DFT results

Within PBEsol, a thin (100)-oriented layer of Au₂CaIn₂ (~9 Å thick, indexed on the ordered crystal's axes, outermost In replaced by Si) is found to have a work function Φ of 3.69 eV.